First-principles data

crystal, space group, functional, result, experimental value
Cu3GaO6, Cmmm, r²SCAN, density 6.06 g/cm³; cohesive energy 4.05 eV/atom, -
ZnInGaTe4, I-4, r²SCAN+rVV10, density 5.67 g/cm³; energy above competing phases 1 meV/atom; cohesive energy 2.92 eV/atom, -
Sr2GeO4, Pna21, r²SCAN, density 4.96 g/cm³; energy above competing phases -51 meV/atom; cohesive energy 5.44 eV/atom, -
cubic WC, -, r²SCAN, density 15.64 g/cm³; cohesive energy 7.48 eV/atom; states at Fermi level 0.498 per eV per atom, "WC (P-6m2): cohesive energy 8.15 eV per atom; WC (hexagonal, P-6m2): density 15.72 g/cm³"
Zr10Sn7, P-31m, r²SCAN, density 7.50 g/cm³; energy above competing phases 4 meV/atom; cohesive energy 5.33 eV/atom; states at Fermi level 0.55 per eV per atom, -
AgSbSe3, Pnma, r²SCAN+rVV10, density 5.73 g/cm³; energy above competing phases 108 meV/atom; cohesive energy 2.90 eV/atom; states at Fermi level 0.15 per eV per atom, -
MgPdF6, R-3, r²SCAN, density 4.24 g/cm³; energy above competing phases -69 meV/atom; cohesive energy 3.74 eV/atom, "density 4.21 g/cm³ (LiSbF6 type, X-ray)"
Bi12CuIn3O28, C2, r²SCAN, density 8.80 g/cm³; energy above competing phases 61 meV/atom; cohesive energy 3.88 eV/atom, -
Zr2TcOs, Fm-3m, r²SCAN, density 11.15 g/cm³; energy above competing phases -10 meV/atom; cohesive energy 7.00 eV/atom; states at Fermi level 0.56 per eV per atom, -
SiTe3, Pnma, r²SCAN+rVV10, density 5.09 g/cm³; energy above competing phases 74 meV/atom; cohesive energy 3.05 eV/atom, -
Pb2BrClF2, P4/nmm, r²SCAN+rVV10, density 7.49 g/cm³; energy above competing phases 1 meV/atom; cohesive energy 3.78 eV/atom, -
ilmenite-type MgGeO3, R-3, r²SCAN+U, density 4.96 g/cm³; energy above competing phases 9 meV/atom, density 4.97 g/cm³ (ilmenite)